Calculated properties

Q: What does HSE06 give for the S(O)-Fe(Ga) associate in β-gallium(III) oxide (C2/m) (charge-state-specific ground-state geometry) (remark: not checked against measurements)?
A: The relaxation volume ΔV_rel of the 0 charge state is 12.5 Å^3.

Task: estimate the rev-vdW-DF2 result for the reaction SiH3Cl* → SiH2Cl* + H* on Si-terminated MnP-type RhSi(011) (axes b < a < c) precovered with 12.6 Si per nm² (1.58 nm² cell) (remark: not checked against measurements; the search may have missed a lower arrangement of the layer).
Answer: reaction energy at infinite separation of the adsorbed species -0.75 eV